ruthenium monoaluminide in Pm-3m, step running parallel to [011] on Al-terminated (100) terraces, vicinal (5 -1 1), 10.5 Å terraces, step height one layer, no reconstruction, stoichiometric, lowest-energy PBEsol edge termination at mid-range μ, minimum edge CN = 6 on Al, for Al with CN = 6 within 3.09 Å by DFT-PBEsol → outward relaxation perpendicular to the vicinal surface relative to the bulk-terminated position -0.27 Å, mean signed deviation of bond lengths from their bulk values -1.6 %
copper in Fm-3m, surface step with line direction [001] on the (110) plane, 6-fold coordinated Cu atom (neighbors within 3.03 Å) on the stepped (430) surface with 8.8 Å wide terraces and unreconstructed single-layer steps by DFT-PBEsol → outward relaxation perpendicular to the vicinal surface relative to the bulk-terminated position -0.14 Å, mean signed deviation of bond lengths from their bulk values -2.7 %, centroid of the occupied d-projected DOS with respect to E_F -2.30 eV
nickel monoaluminide in Pm-3m, step running parallel to [010] on Al-terminated (100) terraces, for the 13-coordinate Ni atom (2.98 Å bond cutoff), (201) vicinal model, 5.7 Å terrace width, non-reconstructed one-layer step, energetically preferred edge termination in PBEsol halfway between the chemical potential limits, 8-coordinate Al as its lowest-coordinated atom, aluminum deficiency of 0.5 atoms per edge repeat referenced to crystal and terraces by DFT-PBEsol → outward relaxation perpendicular to the vicinal surface relative to the bulk-terminated position 0.06 Å, mean signed deviation of bond lengths from their bulk values 0.2 %, centroid of the occupied d-projected DOS with respect to E_F -2.36 eV
CoSi2, B step (close-packed, with a triangular microfacet) on the (111) surface, fluorite structure, unreconstructed, terrace ending in a whole Si-Co-Si layer, one layer high, from the vicinal (553) surface with terraces 14.1 Å wide, third lowest-energy edge termination in PBEsol at midway chemical potentials, whose least coordinated atom is Co with 4 neighbours, with 1 fewer Si atom per period than the crystal and its terraces would have, for the Co atom with 4 neighbours within 2.76 Å by DFT-PBEsol → outward relaxation perpendicular to the vicinal surface relative to the bulk-terminated position -0.08 Å, mean signed deviation of bond lengths from their bulk values -3.3 %, centroid of the occupied d-projected DOS with respect to E_F -1.69 eV
Ru in P63/mmc, step along [-12-10] (that of faces tilted towards (0001)) on the (10-11) surface, unreconstructed, terrace ending in a close pair of planes, one layer high, from the vicinal (20-23) surface with terraces 10.8 Å wide, second lowest-energy edge termination in PBEsol, whose least coordinated atom is Ru with 7 neighbours, for the Ru atom with 11 neighbours within 3.15 Å by DFT-PBEsol → outward relaxation perpendicular to the vicinal surface relative to the bulk-terminated position 0.04 Å, mean signed deviation of bond lengths from their bulk values -0.6 %, centroid of the occupied d-projected DOS with respect to E_F -3.13 eV
tungsten silicide, surface step with line direction [1-11] on the (110) plane, C11b structure, unreconstructed, one layer high, from the vicinal (2 1 -1) surface with terraces 5.9 Å wide, third lowest-energy edge termination in PBEsol at midway chemical potentials, whose least coordinated atom is W with 5 neighbours, with 1 fewer Si atom per period than the crystal and its terraces would have, for the Si atom with 8 neighbours within 3.13 Å by DFT-PBEsol → outward relaxation perpendicular to the vicinal surface relative to the bulk-terminated position 0.01 Å, mean signed deviation of bond lengths from their bulk values -0.2 %
MoSi2, step along [1-10] on the (110) surface, C11b structure, unreconstructed, one layer high, from the vicinal (2 2 -1) surface with terraces 15.6 Å wide, lowest-energy edge termination in PBEsol at midway chemical potentials, whose least coordinated atom is Si with 5 neighbours, with 1 more Si atom per period than the crystal and its terraces would have, mean over the Mo atoms with 8 neighbours within 3.13 Å by DFT-PBEsol → outward relaxation perpendicular to the vicinal surface relative to the bulk-terminated position -0.10 Å, mean signed deviation of bond lengths from their bulk values -1.2 %, centroid of the occupied d-projected DOS with respect to E_F -2.40 eV
iridium in Fm-3m, surface step with line direction [010] on the (100) plane, 6-fold coordinated Ir atom (neighbors within 3.25 Å) on the stepped (401) surface with 7.7 Å wide terraces and unreconstructed single-layer steps by DFT-PBEsol → outward relaxation perpendicular to the vicinal surface relative to the bulk-terminated position -0.18 Å, mean signed deviation of bond lengths from their bulk values -3.4 %, centroid of the occupied d-projected DOS with respect to E_F -2.73 eV